formula	space group	system	functional	remark	volume [Å³/atom]
Cd3ZnS2Te2	P3m1	-	PET-MAD-S 1.6 (machine-learned potential)	-	28
MoW4	P-1, #2	-	PBEsol	-	16
GaInAsP	Cc, #9	-	r²SCAN+D3(BJ)	-	24
SnCu2Mg	Fm-3m, #225	-	PBEsol	-	16
InLa2CaS	P4/mmm, #123	-	MACE-MPA-0 (machine-learned potential)	-	32
ScLuS2BrCl	Pmm2, #25	-	PET-OMAD-S+D3(BJ) (machine-learned potential)	-	23
IBr (iodine(I) bromide)	P2_1/c, #14	at 1 gigapascals	r²SCAN+D3(BJ)	doubtful: it relaxed to a cell whose proportions differ from the given one's by over 8%	35
SbS2	C2/m, #12	-1% biaxial strain parallel to (001)	r²SCAN+rVV10+SOC	-	23
PbMgCs2Cl6	Fm-3m, #225	-	PBEsol	-	30
TiTa2CN2	Ama2, #40	-	PBEsol	-	11
Fe2Mn4Si3Ge3	Imm2, #44	-	r2SCAN	-	14
RhLiCu4	F-43m	-	LAK	-	13